Simulation summary

1. full-Heusler MnRh₂Ge: r²SCAN ρ 10.07 g/cc, energy relative to competing phases -15 meV per atom, cohesive energy 5.08 eV per atom, density of states at the Fermi level 0.28 per eV per atom
2. N4O9 (space group Amm2): r²SCAN+D4 ρ 1.66 g/cc, energy relative to competing phases 69 meV per atom
3. cesium tin chloride (CsSn₂Cl₅) (space group I4/mcm, No. 140): r²SCAN+rVV10 ρ 3.79 g/cc, energy relative to competing phases -12 meV per atom, cohesive energy 3.33 eV per atom
4. thallium selenite (space group P3̄, No. 147): r²SCAN+rVV10 ρ 7.43 g/cc, energy relative to competing phases 33 meV per atom, cohesive energy 3.56 eV per atom